Simulation summary

| formula | system | functional | remark | result |
|---|---|---|---|---|
| SiMe3(NMe2) adsorbed on bare α-Al2O3(0001) | molecularly adsorbed at 0.73 per nm² | r²SCAN+rVV10 | - | shortest interfacial N-Al bond, adsorbate N to substrate Al 1.99 Å; largest change in Si-N bond length on adsorption 0.094 Å; largest change in C-N bond length on adsorption 0.045 Å; largest change in Si-C bond length on adsorption -0.016 Å |
| NH2 adsorbed on bare NiAl(110) | coverage 1.08 per nm², intact | RPBE | - | shortest interfacial N-Al bond, adsorbate N to substrate Al 1.93 Å |
| Me-amd adsorbed on Al/Rh-terminated RhAl(110) | Me-amd: N,N'-dimethylacetamidinate | rev-vdW-DF2 | - | nearest-neighbour N_ads–Al_surf distance 1.93 Å; nearest-neighbour N_ads–Rh_surf distance 2.14 Å; maximum C–N bond distance in the adsorbate 1.46 Å; intra-adsorbate C–C bond length 1.51 Å |
| HN(CH3)2/γ-TiAl(110) (Al-terminated) | - | rev-vdW-DF2 | - | nearest-neighbour N_ads–Al_surf distance 2.11 Å; C-N bond length of the adsorbed species 1.48 Å |
| CH3NC(CH3)N adsorbed on the (100) facet of RuAl with Al as the terminating layer | - | rev-vdW-DF2 | the program warned about an electronic state | nearest-neighbour N_ads–Al_surf distance 1.94 Å; maximum C–N bond distance in the adsorbate 1.46 Å; intra-adsorbate C–C bond length 1.51 Å |
| N-(trimethylsilyl)dimethylamine on clean Al(111) | molecularly adsorbed at 0.91 per nm² | rev-vdW-DF2 | - | shortest interfacial N-Al bond, adsorbate N to substrate Al 2.25 Å |
| NO on the Al-terminated (001) surface of θ-phase CuAl2 | - | rev-vdW-DF2 | some starts fell apart, so it may be short-lived | nearest-neighbour N_ads–Al_surf distance 1.86 Å; nearest-neighbour O_ads–Al_surf distance 1.79 Å; N-O bond length of the adsorbed species 1.47 Å |
| HNMe2 adsorbed on bare AlN(10-10) | coverage 1.08 per nm², intact | r²SCAN+rVV10 | - | shortest interfacial N-Al bond, adsorbate N to substrate Al 1.99 Å; r_min(H···N), hydrogen bond N–H···N with adsorbate as H donor 1.91 Å; largest change in N-H bond length on adsorption 0.035 Å; largest change in C-N bond length on adsorption 0.022 Å; largest change in C-H bond length on adsorption -0.010 Å |